First-principles data

At the r2SCAN+rVV10 level, Nb(110) slab, initially bare, with O surface coverage of 26.1 atoms per square nanometre (in-plane supercell area: 0.92 nm2) (remark: a rebuilt layer, which a real surface needn't reach; from a provisional projection) shows a back-bond strength as mean ICOHP before modification, Nb–Nb bonds that stay intact at surface Nb bonding to 3 added O of -1.88 eV and a final-state average ICOHP of the unbroken back bonds to Nb of surface Nb atoms having 3 added O neighbours of -1.29 eV.